Calculated properties

Within DFT-HSE06, the neutral Pt vacancy (V_Pt) in rhombohedral PtNi2Si3 (space group #160) (24 atoms/cell) is found to have a density of electronic states g(E) within roughly 0.4 eV on either side of the Fermi level of 0.307 states/eV per atom.

The neutral Ir vacancy (V_Ir) (site 1 of 3) in orthorhombic La4Ir3Cu (space group #25) (32 atoms/cell) was studied in DFT-PBEsol, where its density of electronic states g(E) within roughly 0.4 eV on either side of the Fermi level equals 0.622 states/eV per atom.

Pb substituting for In in AuCu3In (space group C2/c) (1 in 6) was studied in HISS, where its density of electronic states g(E) within roughly 0.4 eV on either side of the Fermi level equals 0.213 states/eV per atom.

Within DFT-r2SCAN, Ru substituting for Fe (10-fold site) in Fe2Te (space group P-3m1) (1 in 16) is found to have a density of electronic states g(E) within roughly 0.4 eV on either side of the Fermi level of 0.586 states/eV per atom, a DOS spin polarization near E_F of -23.08 %, a net spin magnetization integrated over the cell of 43.35 μ_B and a largest on-site spin moment of 2.955 μ_B.

Within DFT-PBEsol, the neutral N vacancy (V_N) (site 3 of 6) in trigonal Cr3NbTi2N6 (space group #156) (48 atoms/cell) is found to have a density of electronic states g(E) within roughly 0.4 eV on either side of the Fermi level of 0.560 states/eV per atom, a DOS spin polarization near E_F of 24.10 %, a net spin magnetization integrated over the cell of 25.42 μ_B and a largest on-site spin moment of 2.086 μ_B.

cubic MnCoCuAl (space group #216) was studied in OFR2, where its density of electronic states g(E) within roughly 0.4 eV on either side of the Fermi level equals 0.613 states/eV per atom, its DOS spin polarization near E_F equals -26.80 % and its largest on-site spin moment equals 3.236 μ_B.

Within r²SCAN-L, orthorhombic Au12AgIn3 (space group #38) is found to have a density of electronic states g(E) within roughly 0.4 eV on either side of the Fermi level of 0.299 states/eV per atom.

A N dopant on a C site (N_C) in monoclinic Y6C2PS3 (space group #12) (1/6 substitution) was studied in TASK, where its density of electronic states g(E) within roughly 0.4 eV on either side of the Fermi level equals 0.188 states/eV per atom.

Within DFT-r2SCAN, Zn substituting for Ni (next to 4 Al and 8 Ni) in ZrNi6Al (space group P4/mmm) (1 in 24) is found to have a density of electronic states g(E) within roughly 0.4 eV on either side of the Fermi level of 0.481 states/eV per atom.

Within DFT-PBEsol, the neutral N vacancy (V_N) in cubic ZrN (32 atoms/cell) is found to have a density of electronic states g(E) within roughly 0.4 eV on either side of the Fermi level of 0.349 states/eV per atom.

HfTe2 (space group P-3m1) (under -2.4% of biaxial strain in the (0001) plane) was studied in optB88-vdW (remark: doubtful), where its density of electronic states g(E) within roughly 0.4 eV on either side of the Fermi level equals 0.260 states/eV per atom.

A Sb dopant on a Ge site (Sb_Ge) in FeB-type ZrGe (1/16 substitution) was studied in DFT-r2SCAN, where its density of electronic states g(E) within roughly 0.4 eV on either side of the Fermi level equals 0.318 states/eV per atom.